First-principles data

According to transition-state theory on PBE0-D3(BJ), the gas-phase reaction GaMe2(NEtMe) → GaHMe2 + MeN=CHMe (remark: not checked against measurements) has a lg(k∞/s⁻¹) at T = 200 °C of -3.8, a lg(k∞/s⁻¹) at T = 300 °C of -0.8 and a lg(k∞/s⁻¹) at T = 400 °C of 1.3. At the transition-state theory on ωB97M-V//PBE0-D3(BJ) level, the gas-phase reaction ZnH(SMe) → Zn + MeSH (remark: not checked against measurements; spin-contaminated) shows a lg(k∞/s⁻¹) at T = 200 °C of -16.2, a lg(k∞/s⁻¹) at T = 300 °C of -11.0 and a lg(k∞/s⁻¹) at T = 400 °C of -7.3. According to transition-state theory on PBE0-D3(BJ), the gas-phase reaction ZnH(OiPr) → ZnH2 + Me2CO (remark: not checked against measurements) has a lg(k∞/s⁻¹) at T = 200 °C of -1.1, a lg(k∞/s⁻¹) at T = 300 °C of 1.5 and a lg(k∞/s⁻¹) at T = 400 °C of 3.3. At the transition-state theory on ωB97M-V//PBE0-D3(BJ) level, the gas-phase reaction SnH3(OtBu) → SnH3(OH) + Me2C=CH2 (remark: not checked against measurements) shows a lg(k∞/s⁻¹) at T = 200 °C of -13.2, a lg(k∞/s⁻¹) at T = 300 °C of -8.4 and a lg(k∞/s⁻¹) at T = 400 °C of -5.1. At the transition-state theory on PBE0-D3(BJ) level, the gas-phase reaction InH2(NHtBu) → InH + tBuNH2 (remark: not checked against measurements) shows a lg(k∞/s⁻¹) at T = 200 °C of -7.5, a lg(k∞/s⁻¹) at T = 300 °C of -3.9 and a lg(k∞/s⁻¹) at T = 400 °C of -1.3. At the transition-state theory on r2SCAN-D4//PBE0-D3(BJ) level, the gas-phase reaction Ge(tBu)4 → GeH(tBu)3 + Me2C=CH2 (remark: not checked against measurements) shows a lg(k∞/s⁻¹) at T = 200 °C of -25.2, a lg(k∞/s⁻¹) at T = 300 °C of -18.2 and a lg(k∞/s⁻¹) at T = 400 °C of -13.3. According to transition-state theory on r2SCAN-D4//PBE0-D3(BJ), the gas-phase reaction SiH3(nBu) → SiH2 + butane (remark: not checked against measurements) has a lg(k∞/s⁻¹) at T = 200 °C of -16.6, a lg(k∞/s⁻¹) at T = 300 °C of -11.3 and a lg(k∞/s⁻¹) at T = 400 °C of -7.6. At the transition-state theory on PBE0-D3(BJ) level, the gas-phase reaction Ge(tBu)Cl3 → GeHCl3 + Me2C=CH2 (remark: not checked against measurements) shows a lg(k∞/s⁻¹) at T = 200 °C of -25.6, a lg(k∞/s⁻¹) at T = 300 °C of -18.7 and a lg(k∞/s⁻¹) at T = 400 °C of -13.9.